Simulation summary

According to DFT-r2SCAN, an O atom (bonded to 2 In, 1 Ga and 1 Zn; 3.33 Å from the defect) at an O vacancy (charge +2; the missing O was bonded to 1 In, 1 Ga and 2 Zn; nearest metals Zn at 2.6 Å, Zn at 2.9 Å, Ga at 3.1 Å, In at 3.1 Å and In at 3.4 Å) in amorphous In-Ga-Zn oxide (In:Ga:Zn = 3:1:2) (remark: such values missed their lab check; a learned potential made the glass; includes a lasting rearrangement of the glass) has a ¹⁷O NMR quadrupolar coupling parameter C_Q of -2.37 MHz and an asymmetry parameter η of the electric field gradient tensor of 0.43.
According to DFT-r2SCAN, an O atom (bonded to 1 In, 1 Ga and 2 Zn at 1.83 to 2.28 Å) in amorphous InGaZnO4 (defect-free, quenched sample 2) (remark: such values missed their lab check; a learned potential made the glass) has a ¹⁷O NMR quadrupolar coupling parameter C_Q of 2.06 MHz and an asymmetry parameter η of the electric field gradient tensor of 0.32.
According to DFT-r2SCAN, an O atom (bonded to 2 In, 1 Ga and 1 Zn; 2.77 Å from the defect) at an O vacancy holding one H (charge +1; as H on metal; the missing O was bonded to 2 In and 2 Zn; nearest metals In at 2.0 Å, Zn at 2.2 Å, In at 2.3 Å, Zn at 2.6 Å and In at 3.4 Å) in a-InGaZnO (In:Ga:Zn = 4:2:3) (remark: such values missed their lab check; a learned potential made the glass) has a ¹⁷O NMR quadrupolar coupling parameter C_Q of 3.56 MHz and an asymmetry parameter η of the electric field gradient tensor of 0.53.
According to HSE06 on r2SCAN geometries, an O atom (bonded to 4 Zn; 3.29 Å from the defect) at an O vacancy holding one H (charge +1; as H on metal; the missing O was bonded to 4 Zn; nearest metals Zn at 1.8 Å, Zn at 2.0 Å, Zn at 2.5 Å, Zn at 3.0 Å and Ga at 3.0 Å) in amorphous Ga-Zn oxide (Ga:Zn = 1:2) (remark: such values missed their lab check; a learned potential made the glass) has a ¹⁷O NMR quadrupolar coupling parameter C_Q of -1.90 MHz.
At the DFT-r2SCAN level, an O atom (bonded to 4 In; 3.35 Å from the defect) (the higher in coupling of 2 such) at an O vacancy holding one H (charge -1; as H on metal; the missing O was bonded to 3 In; nearest metals In at 1.9 Å, In at 2.0 Å, In at 2.4 Å, In at 2.7 Å and Zn at 4.0 Å) in amorphous indium-zinc oxide (5:1 In:Zn) (remark: such values missed their lab check; a learned potential made the glass; the structure isn't a minimum in HSE06; it may ionize in a larger cell; metals trap two of the electrons, and in HSE06 such forms are almost never as stable as charge +1) shows a ¹⁷O NMR quadrupolar coupling parameter C_Q of 2.80 MHz and an asymmetry parameter η of the electric field gradient tensor of 0.30.
At the HSE06 on r2SCAN geometries level, an O atom (bonded to 3 Zn; 2.74 Å from the defect) at an O vacancy holding one H (charge -1; as H on metal; the missing O was bonded to 1 Ga and 3 Zn; nearest metals Ga at 1.7 Å, Zn at 2.0 Å, Zn at 2.7 Å, Zn at 3.1 Å and Zn at 3.2 Å) in a-InGaZnO (In:Ga:Zn = 1:3:6) (remark: such values missed their lab check; a learned potential made the glass; it may ionize in a larger cell; metals trap two of the electrons, and in HSE06 such forms are almost never as stable as charge +1) shows a ¹⁷O NMR quadrupolar coupling parameter C_Q of 3.64 MHz.
At the LAK on r2SCAN geometries level, an O atom (bonded to 4 Ga; to 3 Ga without the defect; 2.87 Å from the defect) at interstitial H (charge -1; as H on metal; nearest metals Ga at 1.5 Å, Zn at 1.7 Å, Ga at 2.9 Å, Ga at 3.3 Å and Ga at 3.4 Å) in a-InGaZnO (In:Ga:Zn = 1:4:1) (remark: such values missed their lab check; a learned potential made the glass; usually not the lowest form at this charge) shows a ¹⁷O NMR quadrupolar coupling parameter C_Q of 4.28 MHz.
At the HSE06 on r2SCAN geometries level, an O atom (bonded to 2 Ga and 1 Zn; 2.83 Å from the defect) at interstitial H (charge +1; as a hydroxyl; nearest metals Ga at 2.4 Å, In at 2.5 Å, Zn at 2.8 Å, Ga at 2.9 Å and In at 3.4 Å) in a-InGaZnO (In:Ga:Zn = 2:2:1) (remark: such values missed their lab check; a learned potential made the glass) shows a ¹⁷O NMR quadrupolar coupling parameter C_Q of 3.92 MHz.
According to DFT-r2SCAN, an O atom (bonded to 1 In and 2 Zn at 1.91 to 2.04 Å) in a-InGaZnO (In:Ga:Zn = 5:1:6) (pristine, quenched model 3) (remark: such values missed their lab check; a learned potential made the glass) has a ¹⁷O NMR quadrupolar coupling parameter C_Q of 4.35 MHz and an asymmetry parameter η of the electric field gradient tensor of 0.17.
According to DFT-r2SCAN, an O atom (bonded to 1 In and 2 Ga; 2.71 Å from the defect) at an O vacancy (charge 0; the missing O was bonded to 2 In and 2 Ga; nearest metals Ga at 1.5 Å, In at 1.9 Å, In at 2.3 Å, Ga at 2.5 Å and Ga at 3.4 Å) in amorphous indium-gallium oxide (1:2 In:Ga) (remark: such values missed their lab check; a learned potential made the glass) has a ¹⁷O NMR quadrupolar coupling parameter C_Q of 5.85 MHz and an asymmetry parameter η of the electric field gradient tensor of 0.69.
According to LAK on r2SCAN geometries, an O atom (bonded to 3 Ga; 2.95 Å from the defect) at an O vacancy holding two H (charge +2; as one H on metal and a hydroxyl; the missing O was bonded to 3 Ga; nearest metals Ga at 1.8 Å, Ga at 1.8 Å, Ga at 2.6 Å, Ga at 3.1 Å and Ga at 3.5 Å) in non-crystalline Ga₂O₃ (remark: such values missed their lab check; a learned potential made the glass) has a ¹⁷O NMR quadrupolar coupling parameter C_Q of 4.55 MHz.
According to DFT-r2SCAN, an O atom (bonded to 1 In, 1 Ga and 1 Zn; 3.39 Å from the defect) at an O vacancy (charge 0; the missing O was bonded to 2 In, 1 Ga and 1 Zn; nearest metals In at 1.4 Å, Ga at 1.6 Å, In at 2.5 Å, Zn at 2.6 Å and Ga at 3.7 Å) in a-InGaZnO (In:Ga:Zn = 1:3:2) (remark: such values missed their lab check; a learned potential made the glass) has a ¹⁷O NMR quadrupolar coupling parameter C_Q of 4.90 MHz and an asymmetry parameter η of the electric field gradient tensor of 0.37.